DFT results

Q: What does PW6B95-D3(BJ)//ωB97X-D3(BJ) give for the gas-phase reaction MoOF4 + B(OH)(OSiH3)2 → MoO(OB(OSiH3)2)F3 + HF (second reactant: a molecular model of boron's hydroxyl; surface modeled: silica) (remark: not checked against measurements; the new group bends back onto the metal, which a surface may not allow)?
A: The enthalpy change of the reaction at 298 K is 3.9 kJ/mol.

Task: estimate the optB88-vdW//PBE0-D3(BJ) result for the gas-phase reaction CH3NCCH2 → CH2CN + CH3.
Answer: reaction enthalpy ΔrH at T = 298 K 226.1 kJ/mol

Q: What does PW6B95-D3(BJ)//ωB97X-D3(BJ) give for the gas-phase reaction HfCl4 + cyclo[NHSiH2NHSiH2] → Hf(NHSiH2NHSiH2Cl)Cl3 (second reactant: a molecular model of a silazane ring of two Si; surface modeled: silicon nitride) (remark: not checked against measurements; the new group bends back onto the metal, which a surface may not allow; a structure keeps a stray imaginary mode)?
A: The enthalpy change of the reaction at 298 K is -98.6 kJ/mol.

Task: estimate the PBE0-D3(BJ) result for the gas-phase reaction Ca(iPr-amd)2 + H2O → Ca(OH)(iPr-amd) + HiPr-amd (iPr-amd: N,N'-diisopropylacetamidinato) (remark: not checked against measurements).
Answer: reaction enthalpy ΔHr at T = 298 K 42.8 kJ/mol and reaction entropy ΔSr (298 K, 1 bar) 53 J/(mol K)

Task: estimate the ωB97M(2)//PBE0-D3(BJ) result for the gas-phase reaction HfCp2Me2 + HF → HfCpMe2F + CpH (remark: not checked against measurements).
Answer: reaction enthalpy ΔHr at T = 298 K -9.5 kJ/mol

Task: estimate the r2SCAN-D4//PBE0-D3(BJ) result for the gas-phase reaction SiH3(nPr) → SiH2 + C3H8.
Answer: reaction enthalpy ΔHr at T = 298 K 239.1 kJ/mol

Q: What does optB88-vdW//PBE0-D3(BJ) give for the gas-phase reaction cyclo[C(CH2CH3)(SiI3)CHCHCHCH] → cyclo[C(CH2CH3)(SiI2)CHCHCHCH] + I (remark: not checked against measurements)?
A: The reaction enthalpy ΔrH at T = 298 K is 266.8 kJ/mol.

Task: estimate the RPBE//PBE0-D3(BJ) result for the gas-phase reaction Zn(N(CH3)2)(C2H5) → Zn(C2H5) + N(CH3)2 (remark: not checked against measurements).
Answer: reaction enthalpy ΔrH at T = 298 K 231.4 kJ/mol

Q: What does CCSD(T)//PBE0-D3(BJ) give for the gas-phase reaction NbH3Cp2 → NbH2(cyclo[CCHCHCHCH])Cp + H2 (remark: not checked against measurements)?
A: The reaction enthalpy ΔrH at T = 298 K is 246.7 kJ/mol.

Task: estimate the r2SCAN-D4//ωB97X-D3(BJ) result for the insertion reaction IrCl(CO)3 + SiCl2 → Ir(SiCl3)(CO)3 in the gas phase (remark: the same calculation in ωB97M-V missed its lab check on transition metals' reaction enthalpies).
Answer: enthalpy change of the reaction at 298 K -224.3 kJ/mol

Task: estimate the optB88-vdW//PBE0-D3(BJ) result for the gas-phase reaction Al(CH3CH(CH2)CH3)Br2 → Al(CH3CHCH2)Br2 + CH3 (remark: not checked against measurements).
Answer: reaction enthalpy ΔrH at T = 298 K 307.3 kJ/mol

Q: What does PW6B95-D3(BJ)//ωB97X-D3(BJ) give for the gas-phase silylation Ni(CH2CHCH2)Cp + SiH4 → Ni(CH2CHCH2)(SiH3) + CpH (remark: not checked against measurements)?
A: The enthalpy change of the reaction at 298 K is 170.3 kJ/mol.

Task: estimate the PBE0-D3(BJ)//ωB97X-D3(BJ) result for the gas-phase reaction MoO2Br2 + Si(OH)2(OSiH3)2 → MoO(OSi(OH)(OSiH3)2)(OH)Br2 (second reactant: a molecular model of a geminal silanol; surface modeled: silica) (remark: not checked against measurements).
Answer: enthalpy change of the reaction at 298 K -33.5 kJ/mol

Q: What does PBE0-D3(BJ)//ωB97X-D3(BJ) give for the gas-phase reaction NH3 + cyclo[OSiH2OSiH2] → NH2SiH2OSiH2OH (second reactant: a molecular model of a siloxane ring of two Si; surface modeled: silica) (remark: not checked against measurements)?
A: The enthalpy change of the reaction at 298 K is -85.7 kJ/mol.

Q: What does ωB97M-V//ωB97X-D3(BJ) give for the abstraction reaction RhH(CO)4 + H → Rh(CO)4 + H2 in the gas phase (remark: this method missed its lab check on transition metals' reaction enthalpies)?
A: The enthalpy change of the reaction at 298 K is -143.1 kJ/mol, the ΔG of reaction at 100 °C and 1 bar is -151.1 kJ/mol, the ΔG of reaction at 200 °C and 1 bar is -153.2 kJ/mol, the ΔG of reaction at 300 °C and 1 bar is -155.2 kJ/mol and the ΔG of reaction at 400 °C and 1 bar is -157.1 kJ/mol.

Task: estimate the ωB97M-V//ωB97X-D3(BJ) result for the gas-phase reaction Al(CH3CH(CH3)O)(CH3)2 + Si(CH3)(OSiH3)3 → Al(CH3)3 + Si(OSiH3)3(OCH(CH3)2) (second reactant: a molecular model of a methyl; surface modeled: a low-k organosilicate) (remark: not checked against measurements).
Answer: enthalpy change of the reaction at 298 K 32.3 kJ/mol, ΔG of reaction at 100 °C and 1 bar 35.5 kJ/mol, ΔG of reaction at 200 °C and 1 bar 37.1 kJ/mol, ΔG of reaction at 300 °C and 1 bar 38.8 kJ/mol and ΔG of reaction at 400 °C and 1 bar 40.5 kJ/mol